scandium aluminum nitride (ScAl3N4) (Pmm2) by PET-MAD-S 1.6 (machine-learned potential) → lowest optical phonon frequency at Γ (imaginary shown as negative) 194.2 1/cm
K2MgSnO4 (F-43m) by GGA-PBE (remark: doubtful) → direction-averaged hole mass m_h (harmonic mean) 2.586 m₀